DFT (PBEsol) run on RuAl [Pm-3m], adsorbed atomic O on the (110) surface, unreconstructed, with the step along [1-11], on the vicinal (5 4 -1) surface with terraces 10.9 Å wide, one O per 10.3 Å of step, with O at the step, bonded to 1 Al of the step's edge and 1 Ru of the step's edge finished: vertical position with respect to the bulk-terminated step edge (positive upward) = 1.01 Å, lateral offset from the unrelaxed step edge toward the lower terrace = 0.49 Å, d_min(O-Al) = 1.78 Å